pristine Rh(111), gain peak (mostly the umbrella of CH3 bonded to two Rh) in the infrared difference spectrum (after less before, reacting groups only, field normal to the surface, 20 cm-1 line width) of the step OMe* → O* + CH3* (earlier: OMe is adsorbed alone), 1.0 nm² supercell / r²SCAN+rVV10 (remark: such values missed their lab check in r2SCAN+rVV10; the product may have lower forms) / harmonic wavenumber: 1271 cm-1
bare Ta(110), ordered monolayer of the thiol C12H10S (R-SH → RS* + ½ H2, R = biphenyl-4-yl), 3.72 molecules per nm², 2 per cell / rev-vdW-DF2 (remark: this kind of calculation missed its lab check; such changes were mostly too negative; a packing with broken molecules is lower, so the layer may not last) / change in work function on coating: -1.70 eV
hexagonal MoP (molybdenum phosphide) (P-6m2, #187), interstitial B (B_i) diffusion / RPBE on rescaled r²SCAN geometries (remark: not checked against measurements) / migration barrier for diffusion along [001] (without zero-point energy): 0.74 eV / migration barrier for diffusion along [001] (with zero-point energy from r2SCAN): 0.71 eV
hexagonal Ru (ruthenium metal) (P63/mmc, #194), substitutional-interstitial Ni-O pair (Ni on the Ru site), separated by 3.11 Å, 2 host atoms adjacent to both, 4 Ru around O, 96-site supercell / r2SCAN meta-GGA (remark: not checked against measurements) / binding energy (positive if they attract): 0.074 eV
alpha-cristobalite SiO2 (101) surface carrying 4.9 × 10¹⁴ single silanols/cm², band of the C-C stretch of CH3 bonded to C (mixed with the rock of CH3 bonded to C; antisymmetric N-C stretch of CH2 bonded to C and N; the 3rd highest in wavenumber of 3 such; one mode per cell) at the reacting site after the step O-H* + SiMe3(NEt2) → O-SiMe2(NEt2)* + CH4, 1.6 nm² supercell / r²SCAN+rVV10 (remark: not checked against measurements; the product may have lower forms) / infrared intensity (per cell, field normal to the surface): 12 km/mol
wet-etch step in which aqueous HCl breaks the Sn-O bond of Sn(OH)3-OZn(OH)(H2O)2 (cluster model of an IGZO- or ITO-type oxide of In, Ga, Zn or Sn), 3 additional explicit water molecules, 1 M preassociated etchant, incoming ligand binds to the metal first / LC-ωPBE-D3(BJ)/SMD//B3LYP-D4 (remark: this method missed its lab check; includes the metal's uptake of water; the metal may hold too few waters; forms with a further bridge, which can be much lower, were left out) / Gibbs energy of the first transition state relative to the separated reactants (Sn-Cl forms, 25 °C): -113.0 kJ/mol / Gibbs energy of the product complex relative to the separated reactants (25 °C): -126.3 kJ/mol
Ge–H bond of the Ge cluster GeH2(GeH3)–H oxidized by aqueous H2O2 in the presence of HF, 3 more explicit waters, c(etchant) = 1 mol/L, etchant preassembled, oxidation in one step / PBE0-D3(BJ)/SMD//B3LYP-D4 (remark: this method missed its lab check; the change with temperature is unreliable; B3LYP-D4 and ωB97M-V disagree, so the saddle may be misplaced; ωB97M-V's barriers for Ge and SiGe are far above those from measured etch rates) / log10 of the Eyring rate per bond in s⁻¹ (80 °C, 1 mol/L of preassociated etchant): -6.2
Si at the Σ11(332)[1-10] STGB in bcc W, solute in place of W, solute density per area 4.25 nm⁻² / r2SCAN meta-GGA / shortest Si-W distance: 2.49 Å / Bader charge of the Si solute: -0.46 e / expansion normal to the boundary, relative to the clean one: -0.22 Å
Cl interstitial in amorphous InGaZnO4 (cooling rate 3 K/ps), site where it relaxes to chloride at q = -1, with a Cl–Ga bond of 2.41 Å and a Cl–Zn bond of 2.42 Å, Fermi level at the CBM, referenced to ½Cl2 / r2SCAN meta-GGA (remark: a learned potential made the glass; not checked against measurements; one site in one model; includes a lasting rearrangement of the glass) / formation energy (charge -1): -1.05 eV
an O vacancy near the interface of orthorhombic HfO2(100) on amorphous SiO2, 4.5 Å into the orthorhombic HfO2 from interface 2, at a site bonded to 3 Hf / HSE06 hybrid DFT (remark: one site in one model; this method missed its lab check) / mass-weighted displacement ΔQ between the charge states (0/-2): 6.2 amu^½ Å
a-GaZnO (Ga:Zn = 1:1), Ga atom (neighbours O at 1.83, 1.83, 1.84 and 1.85 Å; nearest metal Ga at 3.02 Å), defect-free, melt-quenched sample 5 / r²SCAN ΔSCF (remark: not checked against measurements; a learned potential made the glass) / core-level Ga 2p binding-energy shift (relative to its element's mean in the defect-free film): -0.26 eV
O vacancy plus H close to the interface between HfO2 and the (0001) face of GaN, interface 1, GaN (0001) (Ga face)/amorphous HfO2, d = 0.8 Å into the HfO2 / HISS (remark: one site in one model; a metastable level in HSE06; includes a wider rearrangement of the stack; the same calculation in HSE06 missed its lab check) / transition level above valence band of GaN (0/-1): 3.15 eV
clean InP(110), reaction SbH3(g) → SbH2* + H* (dissociative adsorption; SbH2 goes to the In atom and H to the P atom) at two bonded surface atoms (bare In and bare P), 1.47 nm² cell / transition-state theory on rev-vdW-DF2//r²SCAN+rVV10 (remark: r2SCAN+rVV10 missed its lab check on barriers) / log10 of the rate of crossing the barrier in s⁻¹ (from the gas at 1 Torr, per free site, 400 °C): -0.1 / log10 of the rate of crossing the barrier in s⁻¹ (from the gas at 1 Torr, per free site, 550 °C): 0.5 / log10 of the rate of crossing the barrier in s⁻¹ (from the gas at 1 Torr, per free site, 700 °C): 0.9 / log10 of the rate constant of crossing the barrier in s⁻¹ (from the adsorbed state, 400 °C): 6.3 / log10 of the rate constant of crossing the barrier in s⁻¹ (from the adsorbed state, 550 °C): 7.5 / log10 of the rate constant of crossing the barrier in s⁻¹ (from the adsorbed state, 700 °C): 8.3
HCOO adsorbed on Ir(111) precovered with hexafluoroacetylacetonate at 1.9 per nm², 1.61 nm² cell, hfac: hexafluoroacetylacetonate / RPBE//rev-vdW-DF2 (remark: the same calculation in rev-vdW-DF2 missed its lab check on clean surfaces) / formation energy (against H2O(g), CH4(g) and H2(g)): 2.31 eV
a single Au adatom at a close-packed step of Nb(110) / r²SCAN+rVV10 (remark: the program warned about an electronic state; the slab's magnetism may be an artefact) / energy at the step's foot relative to the terrace: -0.403 eV
hydroxylated α-Al2O3(0001) surface bearing 15.3 bridging OH per nm², reaction O-H* + O-Al(OH)2* → (O)2Al(OH)* + H2O (condensation; following O-H* + AlMe3 → O-AlMe2* + CH4 and then O-AlMe2* + H2O → O-AlMe(OH)* + CH4 and then O-AlMe(OH)* + H2O → O-Al(OH)2* + CH4; the grafted Al is bonded to one O and one OH of the surface), 1.37 nm² surface cell / transition-state theory on rev-vdW-DF2//r²SCAN+rVV10 (remark: not checked against measurements; the products lie above the transition state) / log10 of the rate constant of crossing the barrier in s⁻¹ (100 °C): 4.0 / log10 of the rate constant of crossing the barrier in s⁻¹ (200 °C): 5.8 / log10 of the rate constant of crossing the barrier in s⁻¹ (300 °C): 7.0 / log10 of the rate constant of crossing the barrier in s⁻¹ (400 °C): 7.8
F-terminated amorphous HfO2 (6.7 F nm⁻²), O atom (bonded to H and O, and to Hf of the surface; donating an H bond to F; one of 2 alike) of intact adsorbed H2O2, at a coverage of 0.84/nm² / r²SCAN on r²SCAN+rVV10 geometries (remark: one small patch, and a learned potential made the glass; the surface is metastable, as it has a lower form; a bond of the surface opens; less sure, as electrons probably drifted into a level that the hole pulls down) / Bader charge of O (with the core hole, counting its charge): -0.45 e / adsorbate's gain of Bader electrons with the core hole (which overstates the charge transfer): 0.38
a-InZnO (In:Zn = 5:1), In atom (bonded to 5 O at 2.05 to 2.19 Å), defect-free, melt-quenched sample 7 / r²SCAN with semicore states (remark: such values missed their lab check, which had only other elements; a learned potential made the glass; the sign means little, as η is near 1) / quadrupole coupling C_Q of ¹¹⁵In: 180 MHz
cubic IrAl (Pm-3m, #221), substitutional Mo impurity at the Al site / r2SCAN meta-GGA (remark: not checked against measurements; the ideal crystal is unstable in this method) / solution energy (against bulk Mo and bulk Al): 3.69 eV
TiN(001)/amorphous Ta2O5/TiN(001) with an excess of 5.2 O atoms nm⁻², added O atom (bonded to 2 Ti at 1.81 to 1.82 Å with an angle of 102°; 1.8 Å into the amorphous Ta2O5 from the electrode's outer plane) at interstitial O (1.8 Å into the amorphous Ta2O5 from the electrode's outer plane) in a stack / LAK ΔSCF on r²SCAN geometries (remark: atoms' shifts narrowly missed their lab check; one small model of the interface; includes a wider rearrangement of the stack; atoms move off their sites; the shift's zero is unsure by a few tenths of an eV) / core-level O 1s binding-energy shift (relative to the mean line 3 to 5.5 Å from the metal in the amorphous Ta2O5 without the defect): -0.98 eV
B1 tantalum monocarbide, complex of a Ta vacancy and a substitutional Nb impurity at the Ta site, at the energy minimum of the migration path / RPBE (remark: a rival form or path lies close; not checked against measurements) / lowest principal value of the elastic dipole (positive if it expands the crystal): -4.9 eV / middle principal value of the elastic dipole (positive if it expands the crystal): -4.4 eV / highest principal value of the elastic dipole (positive if it expands the crystal): -4.4 eV
wurtzite AlN (P63mc), K on Al's site, charge -1, spin 1/2, about Cs symmetry, nucleus: Al with 4 N at 1.88 to 1.91 Å, 3.19 Å from the atom with the most spin / DD-PBE0 on HSE06 geometries / quadrupole coupling eQVzz/h of ²⁷Al: 2.53 MHz / net spin on the atom (in its Voronoi cell): -0.001 electrons
C substituting for one Ti atom in the first layer of the Ti(0001) surface, off-site relaxation of C / rev-vdW-DF2 (remark: magnetic, but relaxed without spin) / height of C above the clean surface's top atoms: -0.85 Å / displacement of C from the lattice site: 1.79 Å / distance from C to the nearest Ti: 2.04 Å / Bader charge of C: -1.81 e / largest displacement of a host atom: 0.27 Å
bare Co(0001) surface, C atom (in CH3Al; bonded to 3 H and Al) of reacted AlMeCl2 (split into CH3Al (on Co) and 2 × Cl (on Co)), at a coverage of 1.19/nm² / r²SCAN ΔSCF on r²SCAN+rVV10 geometries (remark: not checked against measurements; other products may be lower; the hole is probably overscreened in this small cell) / core-level C 1s binding-energy shift (relative to C bonded to 3 H and Al in gaseous AlMeCl2, after adding the adsorbate-free surface's work function): -1.87 eV / final-state (screening) part of the C 1s shift (relative to C bonded to 3 H and Al in gaseous AlMeCl2, after adding the adsorbate-free surface's work function): -2.04 eV